Simulation summary

crystal  case  method  remark  result
amorphous Si2N2O with 1.7 NH2, 3.4 OH and 3.4 NH per nm²  etch step (*N)(*O)2Si(NH2) + HF(g) → (*N)(*O)2SiF + NH3(g) (HF replacing NH2), at the Si that starts bonded to O at 1.63, O at 1.64, N at 1.71 and N at 1.72 Å, whose 1.71 Å bond breaks, 1.18 nm² cell  r²SCAN+rVV10  one patch of a glass that a learned potential made; one site of one small amorphous model; the surface is metastable, as it has a lower form  Si-F distance at the transition state (a bond that the reaction forms) 2.27 Å; N-H distance at the transition state (a bond that the reaction forms) 1.04 Å; fluorine–hydrogen separation in the transition state for the bond that breaks 1.67 Å; silicon–nitrogen separation in the transition state for the bond that breaks 1.86 Å; lower limit on the imaginary-mode frequency νi at the saddle point 214 cm-1
clean W(110)  reaction F* + SiMe3* → SiMe3F (ligand's removal by a reducing agent's fragment; following SiMe3F → SiMe3* + F*; the grafted Si is bonded to three W of the surface), slab model with a 1.13 nm² lateral cell  r²SCAN+rVV10  -  d(Si–F) at the TS (bond formed) 2.54 Å; TS bond length r(Si–W), shortest of 3 bonds broken in the reaction 2.45 Å; TS bond length r(Si–W), longest of 3 bonds broken in the reaction 4.08 Å; TS bond length of the shorter of the two F–W bonds that are cleaved 3.19 Å; TS bond length of the longer of the two F–W bonds that are cleaved 4.49 Å; TS bond length of the shorter of the two C–W bonds that are cleaved 2.53 Å
H/Si(110) at a coverage of one H on every top-layer Si atom  etch step (*Si)Si(OH)3 + HF(g) → *SiH + SiF(OH)3(g) (HF breaking the last Si-Si back bond; once the site has reacted with 2 H2O), simulation box with 1.25 nm² in-plane area  r²SCAN+rVV10  -  Si-F distance at the transition state (a bond that the reaction forms) 2.31 Å; Si-H distance at the transition state (a bond that the reaction forms) 2.09 Å; fluorine–hydrogen separation in the transition state for the bond that breaks 1.02 Å; TS bond distance of the Si–Si bond cleaved in the reaction 3.28 Å